| formula | system | functional | remark | electric quadrupole coupling constant C_Q of the O-17 nucleus [MHz] | electric field gradient asymmetry parameter |
|---|---|---|---|---|---|
| amorphous InGaZnO4 (cooled at 270 K/ps) | O atom (bonded to 1 In, 1 Ga and 1 Zn; 3.52 Å from the defect) at an O vacancy (charge 0; the missing O was bonded to 2 In and 1 Zn; nearest metals Zn at 1.7 Å, In at 1.8 Å, In at 2.3 Å, Ga at 3.2 Å and Ga at 3.2 Å) | r2SCAN meta-GGA | such values missed their lab check; a learned potential made the glass | 5.39 | 0.42 |